bismuth copper manganese oxide Bi2CuMnO6 in C2/m
functional: r2SCAN+U
energy of formation: -1.36 eV/atom

rubidium yttrium indium selenide RbY2InSe4 in P-6m2
functional: r2SCAN+rVV10
energy of formation: -1.77 eV/atom